crystal, symmetry, case, functional, result
monoclinic TaNbSi4, "P2, #3", -, r²SCAN, cell length a 4.789 Å; b-axis lattice constant 8.291 Å; cell parameter along the c axis 6.566 Å; conventional-cell β 90.00 degrees
ceria (CeO2), "Fm-3m, #225", "P_O, substituted fraction x = 1/16", GGA-PBEsol, cell length a 5.487 Å; average distance from the impurity site to the 4 nearest atoms 2.523 Å; volumetric strain based on volume per atom 5.037 %
orthorhombic Sn2GeHfO8, "Pmmm, #47", -, r²SCAN, cell length a 3.133 Å; b-axis lattice constant 6.614 Å; cell parameter along the c axis 6.691 Å; density ρ 7.385 g/cm^3; mean nearest-neighbour (NN) spacing 1.995 Å; mean separation ⟨d⟩ between hafnium and its 6 closest neighbors 2.062 Å
rhombohedral TiTaCN, "R3m, #160", "Sb_Ta, substituted fraction x = 1/7", r²SCAN, cell length a 3.106 Å; cell parameter along the c axis 15.22 Å; average distance from the impurity site to the 6 nearest atoms 2.227 Å; volumetric strain based on volume per atom 1.871 %
CuAu-I ordered InGaAs2, "P-4m2, #115", "Ge_As, substituted fraction x = 1/16", DFT-LDA, cell length a 4.105 Å; cell parameter along the c axis 5.857 Å; average distance from the impurity site to the 4 nearest atoms 2.482 Å; volumetric strain based on volume per atom -0.119 %
CuAu-ordered GaAlAs2, P-4m2, "P substituting for As, 1 in 16", GGA-PBEsol, cell length a 4.002 Å; cell parameter along the c axis 5.655 Å; average distance from the impurity site to the 4 nearest atoms 2.384 Å; volumetric strain based on volume per atom -0.729 %
KO4Cl, -, "(001) film, with a thickness of about 7 Å", GGA-PBE, cell length a 5.809 Å; b-axis lattice constant 9.037 Å; mean nearest-neighbour (NN) spacing 1.702 Å; geometric thickness (center to center of the outermost atoms) 6.600 Å
Ni3Pb2S2, R-3m, "As substituting for Pb (8-fold site), 1 in 8", r²SCAN, cell length a 5.584 Å; cell parameter along the c axis 13.55 Å; average distance from the impurity site to the 8 nearest atoms 2.722 Å; volumetric strain based on volume per atom -1.880 %